Calculated properties

Substitutional S paired with substitutional S in Si-I (defect charge of +2) was studied in r2SCAN (remark: such values missed their lab check; one k-point can split like atoms by about 0.3 eV; the frozen core may make Si's shifts 10 to 20% too large), where its initial-state Si 2p BE shift vs. the perfect crystal (avg. of 6 atoms, 3.1 Å from defect center) equals 1.38 eV, its initial-state Si 2p BE shift vs. the perfect crystal (avg. of 4 atoms, 4.0 Å from defect center) equals 0.65 eV and its initial-state Si 2p BE shift vs. the perfect crystal (avg. of 6 atoms, 5.0 Å from defect center) equals 0.44 eV.
A H interstitial defect in diamond (C) (charge -1, D3d symmetry, local vibrational mode: the 2nd highest of 2, a bend or wag of H across its bonds to C and C, 2-fold degenerate) was studied in PBEsol at r2SCAN's lattice, where its harmonic vibrational frequency equals 1414 cm-1.
Within ωB97M-V//ωB97X-D3(BJ), the gas-phase dissociative electron attachment e⁻ + AsH(NMe2) → AsH + NMe2⁻ (remark: not checked against measurements) is found to have a reaction threshold energy from thermochemistry at 0 K of 1.88 eV.
(La + Mo)-doped rutile TiO2 (8-f.u. cell, Ti sites substituted with 2 La and 1 Mo) (lowest-energy configuration found, relaxed to zero stress, space group P1, ideal rutile axes with a ≤ b, single domain at 0 K and constant strain) was studied in PBEsol (remark: the same calculation in r2SCAN+rVV10 missed its lab check; the rutile cell is partly reconstructed; the cell is polar, so this may be a frozen ferroelectric's response; undoped rutile TiO2 comes out much too soft), where its large-signal permittivity along b over ±1 MV/cm equals 43.0, its induced polarization along b at 1 MV/cm (stiffer sense) equals 3.56 μC cm⁻², its stored energy density U under an electric field of 1 MV/cm in the less polarizable sense along b equals 1.72 J/cm³, its induced polarisation along the b axis at 1 MV/cm (softer polarity) equals 3.88 μC cm⁻² and its charged energy density for a b-axis field of 1 MV/cm with the dielectrically softer polarity equals 1.93 J/cm³.
Ruddlesden-Popper Sr2TiO4 with 2 K for Sr and 2 Ta for Ti in 4 formula units (lowest arrangement found, stress-free, space group P4mm, the ideal Ruddlesden-Popper cell's axes a ≤ b, single domain at 0 K and fixed strain) was studied in r2SCAN+rVV10 with PBEsol's Born charges and ε∞ (remark: this method missed its lab check; functionals disagree on whether it's polar; the cell is polar, so this may be a frozen ferroelectric's response), where its lowest principal value of the static dielectric constant κ equals 13.7, its middle principal value of the diagonalised static permittivity tensor equals 144 and its largest principal static dielectric constant equals 144.
Within HSE06 on r2SCAN geometries, a Zn atom (neighbours O at 1.88, 1.90 and 1.97 Å; H at 1.66 Å; nearest metal Zn at 2.77 Å; 1.66 Å from the defect) at interstitial H (charge 0; as H on metal; nearest metals Zn at 1.7 Å, In at 2.2 Å, Zn at 2.3 Å, Zn at 2.7 Å and In at 3.2 Å) in amorphous indium-zinc oxide (1:2 In:Zn) (remark: a learned potential made the glass; the structure isn't a minimum in HSE06; this form is never the stable one in HSE06) is found to have a Ns↑ − Ns↓ in the atom's PAW sphere of -0.012 electrons, an atomic p spin population (PAW sphere) of 0.031 electrons and a nd↑ − nd↓ in the atom's PAW sphere of 0.068 electrons.
Within LAK on r2SCAN geometries, an O atom (bonded to 3 Ga at 1.84 to 2.07 Å) in amorphous phase of In-Ga-Zn-O with 2:2:1 cation stoichiometry (pristine, quenched model 7) (remark: such values missed their lab check; a learned potential made the glass) is found to have a nuclear quadrupole coupling constant C_Q of ¹⁷O of 3.02 MHz.
The reaction N-H* + AlMe3 → N-AlMe2* + CH4 (first ligand exchange) on NH2/H-terminated AlN(10-10), with one NH2 per surface Al and one H per surface N (0.93 nm² simulation cell) was studied in transition-state theory on RPBE//r2SCAN+rVV10 (remark: r2SCAN+rVV10 missed its lab check on barriers; a higher saddle may lie on the way; other bonds change too), where its log10 of the surface reaction rate constant in s⁻¹, starting from the adsorbed state, at 100 °C equals 1.0.
Within r2SCAN+rVV10, Ruddlesden-Popper-type Sr4Ti3O10 with 2 La and 2 Al substituting for Sr and Ti, respectively, per 2 formula units (lowest arrangement found, stress-free, space group C2, the ideal Ruddlesden-Popper cell's axes a ≤ b) (remark: not checked against measurements; functionals disagree on whether it's polar; includes local shifts around the defects) is found to have an average polar displacement of Ti along a of 0.000 Å, a b component of the average Ti polar displacement of 0.000 Å, a mean Ti polar displacement along the c axis of 0.014 Å and an ionic polarisation using formal charges of 1.5 μC cm⁻².
C on In's site in bixbyite In2O3 [Ia-3] (C2-symmetric In site, charge +1, C relaxed off the site, like an interstitial beside a vacancy, no free-carrier scattering, 1e20 defects/cm³) was studied in PBEsol (partly with r2SCAN force constants) + T-matrix and Boltzmann transport (remark: the same calculation in r2SCAN missed its lab check on dopants that give free carriers; the defect's scattering is probably a little low; rough, as an atom is too loosely held to be harmonic), where its κ_lat(200 K) equals 12.1 W/m-K, its κ_lat(400 K) equals 6.74 W/m-K and its κ_lat(600 K) equals 4.92 W/m-K.
SiH3 on PF3-covered, Si-terminated CoSi2(111) (PF3 coverage 1.8 nm⁻²) (periodic surface cell of 1.12 square nanometres) was studied in RPBE//rev-vdW-DF2 (remark: the same calculation in rev-vdW-DF2 missed its lab check on clean surfaces), where its formation energy referenced to gas-phase SiH4 and H2 equals -0.38 eV and its change in adsorbate binding energy from the clean surface (positive = weakened, negative = strengthened) equals 0.08 eV.
A C atom (in C4F4; bonded to 2 F and C) of reacted hexafluorobutadiene (split into 2 × F (on Al) and C4F4 (on Al and Ni)) on bare, unpassivated (110) NiAl (coverage = 1.08/nm2) was studied in RPBE ΔSCF on r2SCAN+rVV10 geometries (remark: not checked against measurements; other products may be lower), where its work-function-corrected C 1s BE shift (adsorbate-free surface Φ added) relative to C bonded to 2 F and C in gas-phase C4F6 equals -3.29 eV.